DFT results

bare, unpassivated (110) GaAs, surface As atom (bonded to 3 Ga, and to Sn of the adsorbate; 0.4 Å below the adsorbate-free surface's top heavy atom) beside intact adsorbed Sn(NMe2)4, coverage 0.74 per nm² by r2SCAN ΔSCF on r2SCAN+rVV10 geometries (remark: its lab check passed, but had no case like this; partly dissociated, with a bond stretched by over 18%; its calibration, in a metal, may not carry over) -> As 3d5/2 binding energy (referenced to the vacuum level of the adsorbate-free surface, calibrated to one measured line) 45.63 eV